At the RPBE level, diffusion of the Ni vacancy in bulk fluorite NiSi2 (remark: not checked against measurements) shows an activation energy for migration of 1.84 eV. According to PBEsol on r2SCAN geometries, Ga diffusion by exchange with a vacancy in cubic NiAl (Pm-3m, no. 221) (substitutional on the Ni site, paired with V_Ni) (remark: not checked against measurements; an upper bound; activation energies built on it missed their lab check) has a 3D migration barrier of 2.73 eV and a highest saddle-point energy for solute jumps, relative to the most stable solute–vacancy pair of 1.10 eV. According to r²SCAN, the silicon adatom on the silicon-terminated (10-10) face of C40-phase TaSi₂ (top atoms rearranged into the most stable geometry found in the bulk-terminated surface cell) (remark: this method missed its lab check on pure metals' adatoms; its lowest form is Si vacancy plus 2 × Si adatom; a lower path may exist; this form of the face wouldn't be stable in equilibrium) has a barrier height for migration along the [010] direction of 1.37 eV, a transition-state energy above the lowest-lying metastable state on the migration path along [010] of 0.82 eV, a migration energy perpendicular to [010] of 1.43 eV and a migration barrier across [010] relative to the lowest metastable state on the path of 0.88 eV. According to RPBE on r2SCAN geometries, Al diffusion by exchange with a vacancy in cubic W (Pm-3n, no. 223) (substitutional on the W site, paired with V_W) (remark: not checked against measurements) has an energy barrier for migration parallel to [010] of 2.68 eV, an upper bound on the barrier to 3D long-range migration, E_m of 2.68 eV, a highest saddle-point energy for solute jumps, relative to the most stable solute–vacancy pair of 2.17 eV and a solute–vacancy binding enthalpy at 0 K (positive when the pair is bound) of 0.09 eV.